Computed values

With HSEsol, we obtain for the (001) surface of Y5GeTe4 (I4/m) (9.0 Å film) a calculated band gap of 0.00 eV. With HISS, we obtain for the (110) surface plane of Fe4IrAl5 (P4/mmm, tetragonal) (8.2 Å thin film) a calculated band gap of 0.00 eV. Calculations on Y2PtAs2 (P63mc) with OFR2 yield a calculated band gap of 0.00 eV. With HSE06, we obtain for BaZnO2 (Pnma, orthorhombic) a calculated band gap of 3.91 eV.